r2SCAN+rVV10 predicts that NaH3SSe [C2/m, no. 12] has a distance to the next valence band of 0.02 eV.

r2SCAN+rVV10 predicts that HgGeS3 [P-1, no. 2] has a distance to the next valence band of 0.15 eV.